Crystal & Symmetry & Theory & Permittivity at 633 nm (ε1) & Permittivity at 633 nm (ε2) \\
\hline
Y2Ir2Cu & #71 & DFT-r2SCAN & 1.5 & 17 \\
MnBe12 & #139 & DFT-r2SCAN & 4.4 & 17 \\
Ta3W & R-3m & DFT-r2SCAN & 0.60 & 14 \\
Ca2PdSn8 & #123 & DFT-r2SCAN & -24 & 23 \\
Y3P2Se & #71 & DFT-r2SCAN & 7.4 & 2.0 \\
Ti3Nb4Mo2 & #12 & DFT-r2SCAN & -4.6 & 27 \\
SrCaPd4In2 & #187 & DFT-r2SCAN & -2.2 & 7.1 \\
CaCe3P4 & Cmmm & DFT-r2SCAN & 11 & 12 \\
AgGa2 & #140 & DFT-r2SCAN & -29 & 25 \\
ScAgInSn & #47 & DFT-r2SCAN & -11 & 27 \\
Ta2Mo & I4/mmm & DFT-r2SCAN & 0.46 & 22 \\
Sc4InGaO & #63 & DFT-r2SCAN & -0.74 & 17 \\
WNi4 & #87 & DFT-r2SCAN & 11 & 35 \\
LaNiAuAl5 & Imm2 & DFT-r2SCAN & 3.9 & 29 \\
Pd3CuAl2 & #123 & DFT-r2SCAN & -10 & 10 \\
Sr2Ir2InSi & P4mm & DFT-r2SCAN & 1.7 & 14 \\